rev-vdW-DF2 run on PbZnSSe in P3m1, trigonal, +1.5% uniaxial strain along [0001] (remark: without LO-TO splitting) finished: maximum zone-center phonon frequency (no LO-TO splitting) = 258 cm⁻¹
MACE-MPA-0 (machine-learned potential) run on PdLi3 in Pm-3m (remark: without LO-TO splitting) finished: maximum zone-center phonon frequency (no LO-TO splitting) = 383 cm⁻¹
PBE+D3(BJ) run on CdI2-type NiTe2, -1% biaxial strain in the (0001) plane (remark: without LO-TO splitting) finished: maximum zone-center phonon frequency (no LO-TO splitting) = 226 cm⁻¹
DFT (PBEsol) run on Cd5S2Se2Te in I-4m2, -3% uniaxial strain along [001] (remark: without LO-TO splitting) finished: maximum zone-center phonon frequency (no LO-TO splitting) = 269 cm⁻¹